Simulation summary

## trigonal GeGaSbSe (P3m1)
rVV10 results
remark: doubtful: it relaxed to a cell whose proportions differ from the given one's by over 8%
second-order elastic constant C33: 32.45 GPa
second-order elastic constant C44: 16.51 GPa
Hill-averaged Poisson ratio: 0.264

## rhombohedral ordered Cd0.8Zn0.2Se (R3m)
DFT-HSE06 results
computed energy gap: 1.52 eV

## Al2BAs3, (010) film, about 11 Å thick (on the ordered crystal's own axes)
DFT-HSE06 results
computed energy gap: 1.21 eV

## orthorhombic Al2BaSe2Te2 (Cccm), phosphorus substitutional on selenium (P_Se), 1/8 substitution
DFT (LDA) results
remark: doubtful: the moment doesn't fit the electron count, so bands are partly filled on this k-mesh
net spin magnetization integrated over the cell: 0.859 μB
max. atomic spin moment ms: 0.491 μB

## trigonal AlIn2Sc3N6 (P-3m1), phosphorus substitutional on nitrogen (P_N) (site 3 of 3), 1/18 substitution
DFT-HSE06 results
remark: doubtful: it includes the strain energy of another functional's geometry
substitutional energy: 2.36 eV

## orthorhombic W3TaS2Se6 (Pmm2), neutral tungsten vacancy (V_W) (site 2 of 3), 24 atoms/cell
r2SCAN+rVV10 results
average outward displacement of the defect's nearest neighbors: 0.074 angstrom
maximum host-atom displacement: 0.111 angstrom

## orthorhombic Al6Mn, silicon substitutional on aluminum (Si_Al) (site 2 of 3), 4.17% Si-doped
DFT (LDA) results
electronic density of states near the Fermi level (within about 0.4 eV): 0.329 states/eV per atom

## rhombohedral InZnPS (R3m), (11-20) surface, d_slab = 12.0 Å
DFT (LDA) results
remark: doubtful: it includes the strain energy of another functional's geometry
surface energy γ: 0.61 J m⁻²